First-principles data

When Mg7Zn3 metallic glass is calculated with r2SCAN (remark: a learned potential made the glass; some cells are partly ordered; this method failed its lab check), the total thermal conductivity (300 K) is 16.1 W/mK, the electron thermal conductivity at 300 K is 15.5 W/mK and the lattice thermal conductivity κL at 300 K is 0.54 W/mK.
We ran r2SCAN on ZrSi metallic glass (atomic ratio Zr:Si = 73:27) (remark: a learned potential made the glass; this method failed its lab check) and found that its total thermal conductivity (300 K) is 4.62 W/mK, its electron thermal conductivity at 300 K is 4.09 W/mK and its lattice thermal conductivity κL at 300 K is 0.52 W/mK.
When TiAlB metallic glass (atomic ratio Ti:Al:B = 69:25:6) is calculated with r2SCAN (remark: a learned potential made the glass; some cells are partly ordered; this method failed its lab check), the total thermal conductivity (300 K) is 4.30 W/mK, the electron thermal conductivity at 300 K is 3.47 W/mK and the lattice thermal conductivity κL at 300 K is 0.83 W/mK.
We ran r2SCAN on Au9Cu21Mg70 amorphous alloy (remark: a learned potential made the glass; this method failed its lab check) and found that its total thermal conductivity (300 K) is 11.2 W/mK, its electron thermal conductivity at 300 K is 10.7 W/mK and its lattice thermal conductivity κL at 300 K is 0.48 W/mK.
We ran r2SCAN on Mo7B3 metallic glass (remark: a learned potential made the glass; this method failed its lab check) and found that its total thermal conductivity (300 K) is 6.06 W/mK, its electron thermal conductivity at 300 K is 5.35 W/mK and its lattice thermal conductivity κL at 300 K is 0.71 W/mK.
We ran r2SCAN on Ni7W3 metallic glass (remark: a learned potential made the glass; some cells are partly ordered; this method failed its lab check) and found that its total thermal conductivity (300 K) is 5.99 W/mK, its electron thermal conductivity at 300 K is 5.33 W/mK and its lattice thermal conductivity κL at 300 K is 0.66 W/mK.
We ran r2SCAN on amorphous Ni50B33Mo17 (remark: a learned potential made the glass; this method failed its lab check) and found that its total thermal conductivity (300 K) is 5.38 W/mK, its electron thermal conductivity at 300 K is 4.56 W/mK and its lattice thermal conductivity κL at 300 K is 0.82 W/mK.
When Mo4Si metallic glass is calculated with r2SCAN (remark: a learned potential made the glass; this method failed its lab check), the total thermal conductivity (300 K) is 6.09 W/mK, the electron thermal conductivity at 300 K is 5.37 W/mK and the lattice thermal conductivity κL at 300 K is 0.72 W/mK.
When TaTiB metallic glass (atomic ratio Ta:Ti:B = 49:34:17) is calculated with r2SCAN (remark: a learned potential made the glass; this method failed its lab check), the total thermal conductivity (300 K) is 4.75 W/mK, the electron thermal conductivity at 300 K is 4.31 W/mK and the lattice thermal conductivity κL at 300 K is 0.44 W/mK.
When NiNbMo metallic glass (atomic ratio Ni:Nb:Mo = 60:31:9) is calculated with r2SCAN (remark: a learned potential made the glass; this method failed its lab check), the total thermal conductivity (300 K) is 5.99 W/mK, the electron thermal conductivity at 300 K is 5.15 W/mK and the lattice thermal conductivity κL at 300 K is 0.84 W/mK.
We ran r2SCAN on MoW metallic glass (atomic ratio Mo:W = 51:49) (remark: a learned potential made the glass; some cells are partly ordered; this method failed its lab check) and found that its total thermal conductivity (300 K) is 7.02 W/mK, its electron thermal conductivity at 300 K is 6.38 W/mK and its lattice thermal conductivity κL at 300 K is 0.64 W/mK.
We ran r2SCAN on NiTaB metallic glass (atomic ratio Ni:Ta:B = 65:30:5) (remark: a learned potential made the glass; some cells are partly ordered; this method failed its lab check) and found that its total thermal conductivity (300 K) is 5.05 W/mK, its electron thermal conductivity at 300 K is 4.45 W/mK and its lattice thermal conductivity κL at 300 K is 0.60 W/mK.